Calculations on hexagonal PaCoGeH (P$\bar{6}$m2, no. 187) with r2SCAN yield a net magnetic moment of 0.00 μB/atom.

Calculations on tetragonal VFeRhIr (I$\bar{4}$m2, no. 119) with r2SCAN yield a net magnetic moment of 0.00 μB/atom.

Calculations on monoclinic V$_{2}$MoSe$_{6}$ (C2/m, no. 12) with r2SCAN+rVV10 yield a net magnetic moment of 0.00 μB/atom.

With r2SCAN+U, we obtain for Fe4O5F3 (P-1) a net magnetic moment of 0.33 μB/atom.

With r2SCAN+U, we obtain for Ag3FeF8 (P1) a net magnetic moment of 0.00 μB/atom.

With r2SCAN, we obtain for Mn2FeZn (P4mm) a net magnetic moment of 0.00 μB/atom.

With r2SCAN, we obtain for tetragonal NiRh$_{4}$Pt$_{4}$ (I4/mmm, no. 139) a net magnetic moment of 0.56 μB/atom.

Calculations on triclinic Na$_{2}$CeCuCl$_{8}$ (P$\bar{1}$, no. 2) with r2SCAN+U+rVV10 yield a net magnetic moment of 0.00 μB/atom.

Calculations on tetragonal MnFeCo$_{2}$ (P4/mmm, no. 123) with r2SCAN yield a net magnetic moment of 2.31 μB/atom.

With r2SCAN, we obtain for Fr2CaZn3F12 (R-3m) a net magnetic moment of 0.11 μB/atom.

Calculations on cubic HfZrFeRu (F$\bar{4}$3m, no. 216) with r2SCAN yield a net magnetic moment of 0.00 μB/atom.

Calculations on Ba2IrF8 (C2/m) with r2SCAN yield a net magnetic moment of 0.00 μB/atom.